Crystal & System & Functional & Remark & Core-level O 1s binding energy (from the vacuum level of the adsorbate-free surface, calibrated to one measured line) [eV] & Core-level O 1s binding-energy shift (relative to the substrate's own line) [eV] \\
\hline
amorphous SiO$_2$ with 4.1 OH groups/nm² & surface O atom (bonded to Si, and to Si of the adsorbate; 0.4 Å below the adsorbate-free surface's top heavy atom) beside the adsorbed product of the step O-H* + Si2H6 → O-SiH3* + SiH4, coverage 0.69 per nm² & HSE06 ΔSCF on r2SCAN+rVV10 geometries & its lab check passed, but had no case like this; one small patch, and a learned potential made the glass; the surface is metastable, as it has a lower form; the product may have lower forms & 538.03 & -0.14 \\